First-principles data

Calculations on the intermetallic Pt4ZnAl3(100) surface [I4/mmm] (10.0 Å film) with HSE06 hybrid DFT (remark: doubtful: it includes the strain energy of another functional's geometry) yield a specific surface energy of 1.50 J/m2.

With r2SCAN meta-GGA, we obtain for Ge substituting for Sb (site 1 of 3) in ordered Ga0.8Al0.2Sb [I-4m2] (1 in 15) a theoretical maximum bandgap in the neighbourhood of the Fermi energy of 0.649 eV and a theoretical highest occupied to lowest unoccupied eigenvalue gap of 0.000 eV. In the lab, Ga0.8Al0.2Sb (alloy, F-43m) shows a band gap of 0.94 eV (300 K, cast ingot, p-type 8.6e17 to 2.8e18 cm-3, optical).

With r2SCAN meta-GGA, we obtain for the intermetallic TiNb2(100) surface [I4/mmm] (11.4 Å film) a work function Φ of 3.57 eV.

With r2SCAN meta-GGA, we obtain for In substituting for Si (site 8 of 8) in Hf3W2Ti3Si8 [Pm] (1 in 16) a ΔE_sub of 1.49 eV.